Simulation summary

1. CsNbOBr4 (space group C2): r2SCAN+rVV10 calculated density 4.52 g/cc, energy above the lowest-energy combination of other phases 14 meV per atom, cohesive energy E$_c$ 4.06 eV/atom